Calculated properties

## BaBeSi (P63/mmc), compare: mixture
PBE results
PBE band gap: 0.00 eV

## EuNiAs (P63/mmc)
r2SCAN+U, with Eu²⁺ and U = 5 eV results
r2SCAN+U bandgap with 4f electrons treated as valence: 0.00 eV

## LiTi2O4 (R-3m)
r2SCAN+U results
calculated density: 3.69 g/cm³
Fermi-level density of states: 0.10 per eV per atom

## CrVTeBr3 (Pm)
r2SCAN+U+rVV10 results
energy of exfoliation: 13.4 meV/Å^2

## Li3SbS4 (Pmn21)
HSE06 results
calculated energy gap: 3.34 eV

## Cu7O8 (Immm)
r2SCAN results
net spin moment: 0.20 μB/atom

## Cs6TeI2 (Fm-3m)
PBE results
formation energy per atom: -0.85 eV/atom

## Cs2PbTa2O7 (Fmm2)
r2SCAN results
optical dielectric constant calculated with r2SCAN: 4.33